Calculated properties

Q: What does r2SCAN give for monoclinic MnCo2Pd3Ni9 (Cm)?
A: The electronic density of states near the Fermi level (within about 0.4 eV) is 1.022 states/eV per atom, the spin polarisation of the electronic states near the Fermi level is -66.70 % and the largest single-site spin moment (m_max) is 3.492 Bohr magnetons.

Task: estimate the LDA result for an Al_Ga⁰ center in hexagonal Zr6GaAl (P-6m2) (periodic cell with 48 atoms).
Answer: electronic density of states near the Fermi level (within about 0.4 eV) 0.917 states/eV per atom

Q: What does r2SCAN+D3(BJ) give for a N_O center (site 6 of 8) in orthorhombic HfTi2GeO8 (Pmm2) (1 out of 32)?
A: The total spin magnetic moment of the cell is 1 Bohr magnetons and the largest single-site spin moment (m_max) is 0.717 Bohr magnetons.

Task: estimate the PET-OMAD-S+D3(BJ) (machine-learned potential) result for triclinic Hg6TeS5 (P1).
Answer: shear modulus (VRH average) 17.39 GPa, isotropic Young's modulus in the Voigt–Reuss–Hill (VRH) scheme 45.15 GPa, max. Γ phonon freq. (computed cell) 331.9 1/cm, enthalpy of mixing ΔH_mix from the P3221 end members HgTe and HgS 18.09 meV atom⁻¹, isotropic Poisson ratio (VRH) 0.298 and longitudinal sound speed in the polycrystalline material 2.575 km s⁻¹

Q: What does SevenNet-0 (machine-learned potential) give for tetragonal SrMoF6 (I4/m)?
A: The shear modulus (VRH average) is 14.78 GPa, the isotropic Young's modulus in the Voigt–Reuss–Hill (VRH) scheme is 37.87 GPa, the elastic constant C11 is 36.56 GPa, the elastic constant C12 is 25.82 GPa, the elastic constant C13 is 7.26 GPa and the elastic constant C33 is 121.5 GPa.

Q: What does r2SCAN+D3(BJ)-ATM give for Ba3Au3Ag2 (Cmcm)?
A: The electronic density of states near the Fermi level (within about 0.4 eV) is 0.419 states/eV per atom.

Task: estimate the r2SCAN result for an Ag_Au center in rhombohedral HfAuN (R-3m) (1 out of 8).
Answer: calculated energy separation between the highest filled and lowest empty states 0.000 eV

Q: What does optPBE-vdW give for tetragonal TaNb3Ru4 (I4/mmm)?
A: The electronic density of states near the Fermi level (within about 0.4 eV) is 1.132 states/eV per atom.

Q: What does WC give for an Au_Pd center in hexagonal Zr2PdAl3 (P63/mmc) (1 out of 6)?
A: The electronic density of states near the Fermi level (within about 0.4 eV) is 0.843 states/eV per atom.

Q: What does LDA give for a Ca_Sr center in tetragonal SrPd2InSi (P4/nmm) (25% Ca doping)?
A: The electronic density of states near the Fermi level (within about 0.4 eV) is 0.524 states/eV per atom.

Q: What does HISS give for tetragonal Rh4CoAl5 (P4/mmm)?
A: The electronic density of states near the Fermi level (within about 0.2 eV) is 0.154 states/eV per atom, the spin polarisation of the electronic states near the Fermi level is 40.20 % and the largest single-site spin moment (m_max) is 1.443 Bohr magnetons.

Q: What does PBEsol+SOC give for a Sb_Ca center in cubic CaSiO3 perovskite (Pm-3m) (1 out of 8) (remark: doubtful)?
A: The total spin magnetic moment of the cell is 0.311 Bohr magnetons, the largest single-site spin moment (m_max) is 0.128 Bohr magnetons and the highest atom-resolved orbital moment mL in absolute value is 0.235 Bohr magnetons.

Q: What does LDA give for NaCd4As3 (R-3m)?
A: The electronic density of states near the Fermi level (within about 0.2 eV) is 0.043 states/eV per atom.

Q: What does revTPSS give for a neutral In vacancy (site 3 of 4) in In2AlN3 (P3m1) (36-atom cell) (remark: doubtful: the moment doesn't fit the electron count, so bands are partly filled on this k-mesh)?
A: The total spin magnetic moment of the cell is 1.122 Bohr magnetons and the largest single-site spin moment (m_max) is 0.508 Bohr magnetons.

Q: What does MACE-MPA-0 (machine-learned potential) give for a neutral Ni-on-Ti antisite in MgTiNi4 (F-43m) (24-atom cell, from the pure elements)?
A: The formation energy is 1.67 eV.

Q: What does HSE06 give for Hf substituting for Ti in Zr3Ti3GeSi2 (P31m) (1 in 9)?
A: The electronic density of states near the Fermi level (within about 0.4 eV) is 0.474 states/eV per atom.